With evGW@r2SCAN, we obtain for ZrCdSi$_2$O$_7$ (C2, monoclinic) (-3% uniaxial strain along [100]) a theoretical minimum vertical band gap of 6.939 eV. With SCAN+rVV10, we obtain for Ni$_5$Fe$_2$V (I4/mmm, tetragonal) (remark: doubtful: it includes the strain energy of another functional's geometry) an E$_{form}$ of -0.14 eV/atom. With DFT-LDA, we obtain for ZnYPSe (R$\bar{3}$m, rhombohedral) a CBM effective mass of 0.16 mₑ. With r2SCAN meta-GGA, we obtain for FeRhCo2 (P4/mmm) a C12 of 189.3 GPa, a C13 of 167.8 GPa, a C33 of 240.7 GPa, a C44 of 116.1 GPa, a maximum local spin moment of 3.119 μB and a polycrystalline Poisson's ratio ν (Hill average) of 0.339. Calculations on Ir$_2$YGe$_2$ (P4/nmm, tetragonal) with r2SCAN+rVV10 yield an average volume per atom of 17.6 A^3/atom. With r2SCAN meta-GGA, we obtain for Mo$_4$MgCa$_3$O$_{16}$ (C2, monoclinic) (+4.5% shear strain between [001] and [010]) (remark: doubtful: a label or description may not fit the structure that was computed) a distance from Mo to its farthest first-shell neighbor of 2.282 angstrom. Calculations on AgIr$_3$V$_2$ (P4/mmm, tetragonal) with PET-OMAD-S (machine-learned potential) yield a bulk modulus B$_0$ of 235 GPa. With DFT-LDA, we obtain for Sn$_4$Se$_3$SC$_4$N$_4$F$_4$ (Pm, monoclinic) (+1.5% biaxial strain in the (001) plane) a theoretical minimum vertical band gap of 2.612 eV. With SCAN, we obtain for CuCoRhW (F$\bar{4}$3m, cubic) a net magnetic moment μ of 0.28 μB/atom. With MACE-MPA-0 (machine-learned potential), we obtain for CdPb$_4$Te$_5$ (C2/m, monoclinic) (remark: without LO-TO splitting) a highest-frequency Γ mode without LO–TO splitting of 106 cm^-1. With PET-OMat-S (machine-learned potential), we obtain for NiPt$_4$Fe$_5$ (P4/mmm, tetragonal) a bulk modulus B$_0$ of 157 GPa. With MACE-MPA-0 (machine-learned potential), we obtain for ZnFeSc$_4$ (P4/mmm, tetragonal) an E$_{form}$ of -0.14 eV/atom.